DFT results

With HSE06, we obtain for Br on O's site in monoclinic HfO2 (P21/c) (on the O site with 3 Hf neighbours at a mean 2.08 Å, net spin 1 μB at charge +2 and 0 μB at charge +1) (remark: it has rearranged away from the named sites; one charge is never the lowest (negative U); the host also self-traps holes; from an extrapolated curve; such barriers missed their lab check, and real ones can be far lower) a classical activation energy for hole capture at charge +1, from the CC diagram of 0.06 eV and a non-radiative hole-capture barrier by Marcus theory, starting from charge state +1 of 0.08 eV.

Calculations on O_{i} in β-Si3N4 (P6_3/m) (spin-polarized, total moment 1 μB at charge state +1 and 0 μB at charge state 0, not the lowest-energy structure but a metastable one at charge state 0) with HSE06 (remark: such barriers missed their lab check, and real ones can be far lower) yield a classical activation energy for hole capture at charge 0, from the CC diagram of 0.01 eV and a non-radiative hole-capture barrier by Marcus theory, starting from charge state 0 of 0.01 eV.